According to PBEsol ΔSCF on r2SCAN+rVV10 geometries, an Al atom (bonded to O and 2 C, and to O of the surface) of intact adsorbed AlMe2(OiPr) on (0001)-oriented α-Al2O3 with its surface hydroxylated to 15.3 bridging OH per nm² (at a coverage of 0.73/nm²) (remark: its lab check passed, but had no case like this) has an Al 2p3/2 core-level shift with respect to the substrate line of -0.15 eV.